## In3AlAs2Sb2 (Fmm2)
GGA-PBEsol results
elastic Debye temperature: 231.9 K

## ScTaN2O (Fmm2)
GGA-PBEsol results
elastic Debye temperature: 374.9 K

## MgBeSi2As4 (I-4)
r2SCAN meta-GGA results
elastic Debye temperature: 404.6 K

## HfPdGa (P-6m2)
GGA-PBEsol results
elastic Debye temperature: 292.9 K

## Ti2NbSn (Cmcm)
GGA-PBEsol results
elastic Debye temperature: 368.4 K

## KCoSe2 (R3m)
GGA-PBEsol results
elastic Debye temperature: 309.9 K

## CuNb5 (Cmmm)
r2SCAN meta-GGA results
elastic Debye temperature: 297.2 K

## SrMg2Sb2O8 (R-3)
GGA-PBEsol results
elastic Debye temperature: 338.5 K

## InB3Sb2As2 (R3m)
GGA-PBEsol results
elastic Debye temperature: 331.4 K

## Hf2SnSiO8 (I-4m2)
MACE-MPA-0 (machine-learned potential) results
elastic Debye temperature: 395.9 K

## TiNb5 (Cmmm)
GGA-PBEsol results
elastic Debye temperature: 257.7 K

## Ta2NbAsSb2 (Amm2)
HSE06 hybrid DFT results
elastic Debye temperature: 355.2 K

## Ga3InP3Sb (Amm2)
MACE-MPA-0 (machine-learned potential) results
elastic Debye temperature: 309.4 K

## Y2Rh2In (Immm)
GGA-PBEsol results
elastic Debye temperature: 256.3 K

## Ca2CdTe3 (P-3m1)
DFT-LDA results
elastic Debye temperature: 234.6 K

## Rh2CuGe (P4/mmm)
GGA-PBEsol results
elastic Debye temperature: 364.4 K